compound & symmetry & method & result \\
\hline
K$_{3}$Se$_{2}$S & P-62m & r²SCAN+rVV10 & nearest neighbours (S–S) 2.13 Å; nearest neighbours (Se–Se) 2.41 Å; nearest neighbours (K–S) 3.19 Å \\
Ba5AuIn4 & P4/mmm & r2SCAN & resistivity times mean free path along worst axis 35.8 ×10⁻¹⁶ Ω m² \\